Cu$_{2}$Al$_{3}$, film, in (0001) orientation,, approximately 10 Å thick, with Sn on the outermost Al sites by PBE => theoretical energy gap 0.00 eV
InGaP2 (R-3m), (11-20) surface, 7.6 Å film by PBE+D3(BJ) => theoretical energy gap 0.00 eV; vs expt.: InGaP2 (phase not stated): band gap = 1.83 eV (p-type)
Mg$_{2}$CdZn$_{2}$Te$_{5}$ (Imm2, orthorhombic) by HSE06 => theoretical energy gap 2.23 eV
layered hexagonal AlN (P63/mmc), (10-10) surface, 8.6 Å film by PBE0@PBE => theoretical energy gap 3.77 eV; vs expt.: bulk AlN (phase not stated): band gap = 6.2 eV (298 K, second group's measurement, ±0.1 eV, optical absorption)